{"compound": "Sr3AuIn", "space_group": "C2/m", "method": "r2SCAN", "B0 [GPa]": 26}
{"compound": "Sc4RhIn3", "space_group": "P4/mmm", "method": "r2SCAN", "B0 [GPa]": 82}